compound	space group	case	method	remark	result
monoclinic HfO$_2$	P2$_1$/c, no. 14	Au in an interstitial position, at the lowest point of the migration energy curve	HSE06 hybrid DFT	a rival form or path lies close; not checked against measurements	lowest principal elastic dipole moment at charge +3 and E$_F$ = E$_v$ (positive sign: defect expands the lattice) 12.1 eV; elastic dipole P$_{mid}$ (intermediate eigenvalue, positive for outward expansion of the crystal), charge +3, E$_F$ = VBM 21.9 eV; largest principal value of the elastic dipole tensor in charge state +3 with the Fermi level at the VBM (positive for lattice expansion) 24.0 eV
monoclinic ZrO$_2$	P2$_1$/c, no. 14	Rh substitutional on Zr, ground-state configuration in each charge state	DD-r2SCAN	not checked against measurements	lowest principal elastic dipole moment at charge -3 and E$_F$ = E$_v$ (positive sign: defect expands the lattice) -1.3 eV; elastic dipole P$_{mid}$ (intermediate eigenvalue, positive for outward expansion of the crystal), charge -3, E$_F$ = VBM 11.1 eV; largest principal value of the elastic dipole tensor in charge state -3 with the Fermi level at the VBM (positive for lattice expansion) 17.9 eV
quartz (SiO$_2$)	P3$_2$21, no. 154	Tc substitutional on Si, ground-state configuration in each charge state	r2SCAN meta-GGA	the spin is unsure; the supercell may bias an open shell's anisotropy; not checked against measurements	lowest eigenvalue of the elastic dipole tensor in charge state 0 (positive for lattice expansion) 1.4 eV; second-largest principal component of the elastic dipole tensor for charge state 0 (positive if the defect expands the lattice) 1.8 eV; elastic dipole tensor, max. principal value (q = 0, > 0 for expansion) 5.8 eV
diamond cubic Si	Fd-3m	interstitial Nb, in its lowest form at each charge	r2SCAN meta-GGA	-	lowest eigenvalue of the elastic dipole tensor in charge state 0 (positive for lattice expansion) 4.1 eV; second-largest principal component of the elastic dipole tensor for charge state 0 (positive if the defect expands the lattice) 4.1 eV; elastic dipole tensor, max. principal value (q = 0, > 0 for expansion) 5.3 eV
rutile GeO$_2$	P4$_2$/mnm, no. 136	Ge vacancy complexed with a Si substitutional on Ge, at the lowest point of the migration energy curve	r2SCAN meta-GGA	a rival form or path lies close; not checked against measurements	lowest principal elastic dipole moment at charge -4 and E$_F$ = E$_v$ (positive sign: defect expands the lattice) 3.1 eV; elastic dipole P$_{mid}$ (intermediate eigenvalue, positive for outward expansion of the crystal), charge -4, E$_F$ = VBM 7.9 eV; largest principal value of the elastic dipole tensor in charge state -4 with the Fermi level at the VBM (positive for lattice expansion) 12.5 eV
InGaZnO$_4$	P2/m, no. 10	N substitutional on O complexed with a F substitutional on O, ordered cations, ground-state configuration in each charge state	r2SCAN meta-GGA	the pair may not be bound; the supercell may bias an open shell's anisotropy; not checked against measurements	lowest principal elastic dipole moment at charge +3 and E$_F$ = E$_v$ (positive sign: defect expands the lattice) 9.6 eV; elastic dipole P$_{mid}$ (intermediate eigenvalue, positive for outward expansion of the crystal), charge +3, E$_F$ = VBM 15.6 eV; largest principal value of the elastic dipole tensor in charge state +3 with the Fermi level at the VBM (positive for lattice expansion) 30.6 eV
α-Al$_2$O$_3$	R$\bar{3}$c, no. 167	Cr substitutional on Al, ground-state configuration in each charge state	r2SCAN meta-GGA	the supercell may bias an open shell's anisotropy; not checked against measurements	lowest principal elastic dipole moment at charge +1 and E$_F$ = E$_v$ (positive sign: defect expands the lattice) 0.7 eV; elastic dipole P$_{mid}$ (intermediate eigenvalue, positive for outward expansion of the crystal), charge +1, E$_F$ = VBM 0.7 eV; largest principal value of the elastic dipole tensor in charge state +1 with the Fermi level at the VBM (positive for lattice expansion) 8.6 eV
Nb	Im$\bar{3}$m, no. 229	O in an interstitial position, at the lowest point of the migration energy curve	RPBE	the same calculation in PBEsol missed its lab check	lowest principal value of the force dipole tensor (positive when it dilates the crystal) 5.6 eV; P$_2$, elastic dipole tensor eigenvalue with P$_1$ ≤ P$_2$ ≤ P$_3$ (positive for expansion) 5.6 eV; highest principal component of the elastic dipole tensor, P$_{max}$ (positive for expansion of the host) 12.8 eV
hafnon (HfSiO$_4$)	-	F in an interstitial position, at the lowest point of the migration energy curve	GGA-PBEsol	a rival form or path lies close; not checked against measurements	lowest principal elastic dipole moment at charge +1 and E$_F$ = E$_v$ (positive sign: defect expands the lattice) 3.5 eV; elastic dipole P$_{mid}$ (intermediate eigenvalue, positive for outward expansion of the crystal), charge +1, E$_F$ = VBM 14.5 eV; largest principal value of the elastic dipole tensor in charge state +1 with the Fermi level at the VBM (positive for lattice expansion) 18.8 eV
cubic diamond (C)	-	N in an interstitial position, ground-state configuration in each charge state	DD-r2SCAN	-	lowest principal elastic dipole moment at charge +1 and E$_F$ = E$_v$ (positive sign: defect expands the lattice) 10.2 eV; elastic dipole P$_{mid}$ (intermediate eigenvalue, positive for outward expansion of the crystal), charge +1, E$_F$ = VBM 18.7 eV; largest principal value of the elastic dipole tensor in charge state +1 with the Fermi level at the VBM (positive for lattice expansion) 57.3 eV
zinc-blende Si$_{0.5}$Ge$_{0.5}$	F$\bar{4}$3m, no. 216	F in an interstitial position complexed with the Ge vacancy, ordered alloy, lowest-energy configuration for each charge state	HSE06 hybrid DFT	not checked against measurements	lowest principal elastic dipole moment at charge -2 and E$_F$ = E$_v$ (positive sign: defect expands the lattice) -8.0 eV; elastic dipole P$_{mid}$ (intermediate eigenvalue, positive for outward expansion of the crystal), charge -2, E$_F$ = VBM -1.0 eV; largest principal value of the elastic dipole tensor in charge state -2 with the Fermi level at the VBM (positive for lattice expansion) 4.4 eV
c-In$_2$O$_3$	-	H in an interstitial position complexed with a N substitutional on O, ground-state configuration in each charge state	HSE06 hybrid DFT	the pair may not be bound; the supercell may bias an open shell's anisotropy; not checked against measurements	lowest principal elastic dipole moment at charge +3 and E$_F$ = E$_v$ (positive sign: defect expands the lattice) 10.0 eV; elastic dipole P$_{mid}$ (intermediate eigenvalue, positive for outward expansion of the crystal), charge +3, E$_F$ = VBM 14.9 eV; largest principal value of the elastic dipole tensor in charge state +3 with the Fermi level at the VBM (positive for lattice expansion) 19.7 eV
wurtzite AlN	P6$_3$mc, no. 186	Si substitutional on Al, ground-state configuration in each charge state	r2SCAN meta-GGA	not checked against measurements	lowest principal elastic dipole moment at charge -1 and E$_F$ = E$_v$ (positive sign: defect expands the lattice) 1.0 eV; elastic dipole P$_{mid}$ (intermediate eigenvalue, positive for outward expansion of the crystal), charge -1, E$_F$ = VBM 3.7 eV; largest principal value of the elastic dipole tensor in charge state -1 with the Fermi level at the VBM (positive for lattice expansion) 8.8 eV
zinc-blende GaAs	-	H in an interstitial position complexed with an O substitutional on As, ground-state configuration in each charge state	HSE06 hybrid DFT	-	lowest eigenvalue of the elastic dipole tensor in charge state 0 (positive for lattice expansion) -12.0 eV; second-largest principal component of the elastic dipole tensor for charge state 0 (positive if the defect expands the lattice) -12.0 eV; elastic dipole tensor, max. principal value (q = 0, > 0 for expansion) 6.6 eV
β-Si$_3$N$_4$	-	Ti substitutional on Si, ground-state configuration in each charge state	HSE06 hybrid DFT	the supercell may bias an open shell's anisotropy; not checked against measurements	lowest principal elastic dipole moment at charge -1 and E$_F$ = E$_v$ (positive sign: defect expands the lattice) 9.9 eV; elastic dipole P$_{mid}$ (intermediate eigenvalue, positive for outward expansion of the crystal), charge -1, E$_F$ = VBM 16.1 eV; largest principal value of the elastic dipole tensor in charge state -1 with the Fermi level at the VBM (positive for lattice expansion) 21.5 eV
wurtzite ZnO	P63mc	Al on Zn's site next to a vacancy of Zn, in its lowest form at each charge	HSE06 hybrid DFT	not checked against measurements	lowest principal elastic dipole moment at charge -1 and E$_F$ = E$_v$ (positive sign: defect expands the lattice) -3.3 eV; elastic dipole P$_{mid}$ (intermediate eigenvalue, positive for outward expansion of the crystal), charge -1, E$_F$ = VBM -2.8 eV; largest principal value of the elastic dipole tensor in charge state -1 with the Fermi level at the VBM (positive for lattice expansion) -1.3 eV
hcp Co	-	monovacancy, at the lowest point of the migration energy curve	GGA-PBEsol	the same calculation in RPBE missed its lab check	lowest principal value of the force dipole tensor (positive when it dilates the crystal) -5.2 eV; P$_2$, elastic dipole tensor eigenvalue with P$_1$ ≤ P$_2$ ≤ P$_3$ (positive for expansion) -5.2 eV; highest principal component of the elastic dipole tensor, P$_{max}$ (positive for expansion of the host) -4.4 eV
fcc Cu	-	monovacancy complexed with a substitutional In dopant, at the lowest point of the migration energy curve	r2SCAN meta-GGA	the same calculation in PBEsol missed its lab check	lowest principal value of the force dipole tensor (positive when it dilates the crystal) 3.1 eV; P$_2$, elastic dipole tensor eigenvalue with P$_1$ ≤ P$_2$ ≤ P$_3$ (positive for expansion) 5.9 eV; highest principal component of the elastic dipole tensor, P$_{max}$ (positive for expansion of the host) 6.7 eV
4H-SiC	-	Cr in an interstitial position, at the lowest point of the migration energy curve	r2SCAN meta-GGA	the supercell may bias an open shell's anisotropy; not checked against measurements	lowest eigenvalue of the elastic dipole tensor in charge state 0 (positive for lattice expansion) 2.9 eV; second-largest principal component of the elastic dipole tensor for charge state 0 (positive if the defect expands the lattice) 15.1 eV; elastic dipole tensor, max. principal value (q = 0, > 0 for expansion) 15.1 eV
ordered Hf$_{0.5}$Zr$_{0.5}$O$_2$	Pc, no. 7	N substitutional on O, ordered alloy, lowest-energy configuration for each charge state	r2SCAN meta-GGA	not checked against measurements	lowest principal elastic dipole moment at charge +1 and E$_F$ = E$_v$ (positive sign: defect expands the lattice) 1.1 eV; elastic dipole P$_{mid}$ (intermediate eigenvalue, positive for outward expansion of the crystal), charge +1, E$_F$ = VBM 8.0 eV; largest principal value of the elastic dipole tensor in charge state +1 with the Fermi level at the VBM (positive for lattice expansion) 11.0 eV
zinc-blende BN	-	Zn substitutional on B, ground-state configuration in each charge state	DD-r2SCAN	not checked against measurements	lowest eigenvalue of the elastic dipole tensor in charge state 0 (positive for lattice expansion) 18.6 eV; second-largest principal component of the elastic dipole tensor for charge state 0 (positive if the defect expands the lattice) 27.3 eV; elastic dipole tensor, max. principal value (q = 0, > 0 for expansion) 27.3 eV
anatase TiO$_2$	I4$_1$/amd, no. 141	Mg in an interstitial position, at the lowest point of the migration energy curve	r2SCAN meta-GGA	not checked against measurements	lowest principal elastic dipole moment at charge +2 and E$_F$ = E$_v$ (positive sign: defect expands the lattice) 5.9 eV; elastic dipole P$_{mid}$ (intermediate eigenvalue, positive for outward expansion of the crystal), charge +2, E$_F$ = VBM 9.7 eV; largest principal value of the elastic dipole tensor in charge state +2 with the Fermi level at the VBM (positive for lattice expansion) 18.0 eV
rutile SnO$_2$	P4$_2$/mnm, no. 136	O vacancy complexed with a N substitutional on O, ground-state configuration in each charge state	HSE06 hybrid DFT	not checked against measurements	lowest principal elastic dipole moment at charge +1 and E$_F$ = E$_v$ (positive sign: defect expands the lattice) -2.2 eV; elastic dipole P$_{mid}$ (intermediate eigenvalue, positive for outward expansion of the crystal), charge +1, E$_F$ = VBM 6.8 eV; largest principal value of the elastic dipole tensor in charge state +1 with the Fermi level at the VBM (positive for lattice expansion) 9.2 eV
hexagonal La$_2$O$_3$	P$\bar{3}$m1, no. 164	interstitial O complexed with H in an interstitial position, ground-state configuration in each charge state	HSE06 hybrid DFT	not checked against measurements	lowest principal elastic dipole moment at charge +1 and E$_F$ = E$_v$ (positive sign: defect expands the lattice) 9.2 eV; elastic dipole P$_{mid}$ (intermediate eigenvalue, positive for outward expansion of the crystal), charge +1, E$_F$ = VBM 16.1 eV; largest principal value of the elastic dipole tensor in charge state +1 with the Fermi level at the VBM (positive for lattice expansion) 21.9 eV